Calculated properties

When Si–N bond cleavage by aqueous NH₂O⁻ in the silicon nitride cluster model Si(OH)₃-NH₂ (3 extra explicit H2O, [etchant] = 1 M, associative pathway) is calculated with LC-ωPBE-D3(BJ)/SMD//B3LYP-D4 (remark: this method missed its lab check; the change with temperature is unreliable; ωB97M-V's Si-N barriers are far below those from measured etch rates), the log10 of the Eyring rate per bond in s⁻¹ (80 °C, 1 mol/L of etchant) is 6.2.
We ran PBE0-D3(BJ)/SMD//B3LYP-D4 on water attack facilitated by H₂SO₄(aq) on the SiN_x model cluster SiF₃-NHSiH₃ with rupture of the Si–N bond (explicit solvation by 3 extra waters, 1 molar etchant in preassociated form, associative channel) (remark: this method missed its lab check; the change with temperature is unreliable; rough, as its top isn't a saddle; ωB97M-V's Si-N barriers are far below those from measured etch rates) and found that its log10 of the Eyring rate per bond in s⁻¹ (80 °C, 1 mol/L of preassociated etchant) is 4.2 and its log10 of the Eyring rate per bond in s⁻¹ (160 °C, 1 mol/L of preassociated etchant) is 4.1.
We ran ωB97M-V/C-PCM//B3LYP-D4 on the aqueous SiH(SiH₃)₂-H + OH⁻ reaction (Si-H cleavage, Si cluster model) (4 extra explicit H2O, [etchant] = 1 M, associative pathway) (remark: this method missed its lab check; the change with temperature is unreliable) and found that its log10 of the Eyring rate per bond in s⁻¹ (80 °C, 1 mol/L of etchant) is 1.2.
We ran DLPNO-CCSD(T)/CBS//B3LYP-D4 plus ωB97M-V/SMD solvation on splitting of SiF₃–CH₃ (a cluster mimicking low-k organosilica) at the Si–C bond by F⁻ in water (1 further explicit water, etchant at 1 mol/L, associative path) (remark: this method missed its lab check; the change with temperature is unreliable; with so few waters the separated reactants lie too high, so the etchant seems too reactive) and found that its log10 of the Eyring rate per bond in s⁻¹ (80 °C, 1 mol/L of etchant) is -8.2.
We ran PBE0-D3(BJ)/SMD//B3LYP-D4 on Si–Si bond rupture in aqueous medium with HF₂⁻ as the etching species (silicon represented by the cluster SiH₂(SiH₃)–SiH₃) (3 extra explicit H2O, [etchant] = 1 M, associative pathway) (remark: this method missed its lab check; the change with temperature is unreliable; rough, as its top isn't a saddle) and found that its log10 of the Eyring rate per bond in s⁻¹ (80 °C, 1 mol/L of etchant) is -5.7.
When the aqueous cleavage of the Si-N bond of Si(NH2)2F-NH2 (a cluster model of silicon nitride) by HF with H3O⁺ (3 further explicit waters, etchant at 1 mol/L, its parts already together, associative path) is calculated with LC-ωPBE-D3(BJ)/SMD//B3LYP-D4 (remark: this method missed its lab check; the change with temperature is unreliable; a lower path may exist; ωB97M-V's Si-N barriers are far below those from measured etch rates), the log10 of the Eyring rate per bond in s⁻¹ (80 °C, 1 mol/L of preassociated etchant) is 4.1.
When GeH₂(SiH₃)–SiH₃ + H2O (aqueous Ge–Si cleavage assisted by HF, SiGe cluster model) (1 M etchant, +3 explicit H2O, direct reaction, no adduct formed) is calculated with PBE0-D3(BJ)/SMD//B3LYP-D4 (remark: this method missed its lab check; the change with temperature is unreliable; ωB97M-V's barriers for Ge and SiGe are far above those from measured etch rates), the log10 of the Eyring rate per bond in s⁻¹ (80 °C, 1 mol/L of etchant) is -15.8.
When Si cluster model Si(SiH₃)₃-H undergoing Si-H oxidation by peroxyacetic acid in water (+3 explicit H2O, 1 M etchant, 1-step oxidation) is calculated with r2SCAN-D4/SMD//B3LYP-D4 (remark: this method missed its lab check; the change with temperature is unreliable; B3LYP-D4 and ωB97M-V disagree, so the saddle may be misplaced), the log10 of the Eyring rate per bond in s⁻¹ (80 °C, 1 mol/L of etchant) is 0.1.
When neutral Nb–O bond hydrolysis in NbO(OH)₂–ONbO(OH)₂ (Nb₂O₅ cluster model) in water (extra explicit H2O: 3, medium: pure water, reaction: hydrolysis) is calculated with PBE0-D3(BJ)/SMD//B3LYP-D4 (remark: this method missed its lab check; the change with temperature is unreliable; the metal has fewer neighbors than in many solids, so may react far more easily than its film; the metal may hold too few waters; ωB97M-V's barriers on metals are below measured ones; forms with a further bridge, which can be much lower, were left out), the log10 of the Eyring rate per bond in s⁻¹ (80 °C, in pure water) is 6.5 and the log10 of the Eyring rate per bond in s⁻¹ (160 °C, in pure water) is 6.0.
We ran LC-ωPBE-D3(BJ)/SMD//B3LYP-D4 on aqueous acid attack by H₃O⁺ on cluster-modeled low-k organosilicate (Si(CH₃)(OH)₂-OSiH₃) with hydrolytic Si-O bond rupture (3 extra explicit H2O, [etchant] = 1 M, associative pathway) (remark: this method missed its lab check; the change with temperature is unreliable; probably too high, as the hydronium must stay beside the bond) and found that its log10 of the Eyring rate per bond in s⁻¹ (80 °C, 1 mol/L of etchant) is -1.9 and its log10 of the Eyring rate per bond in s⁻¹ (160 °C, 1 mol/L of etchant) is -0.9.
When Si(OSiH₃)₂F–OSiH₃ + H2O (aqueous Si–O cleavage assisted by H₃PO₄, SiO₂ cluster model) (3 extra explicit H2O, [etchant] = 1 M, associative pathway) is calculated with PBE0-D3(BJ)/SMD//B3LYP-D4 (remark: this method missed its lab check; the change with temperature is unreliable), the log10 of the Eyring rate per bond in s⁻¹ (80 °C, 1 mol/L of etchant) is 1.7 and the log10 of the Eyring rate per bond in s⁻¹ (160 °C, 1 mol/L of etchant) is 1.7.
When Si–H bond cleavage by water, assisted by aqueous H₃PO₄, in Si(SiH₃)₃-H (a cluster model of Si) (1 M etchant, +3 explicit H2O, direct reaction, no adduct formed) is calculated with LC-ωPBE-D3(BJ)/SMD//B3LYP-D4 (remark: this method missed its lab check; the change with temperature is unreliable), the log10 of the Eyring rate per bond in s⁻¹ (80 °C, 1 mol/L of etchant) is -10.2 and the log10 of the Eyring rate per bond in s⁻¹ (160 °C, 1 mol/L of etchant) is -7.8.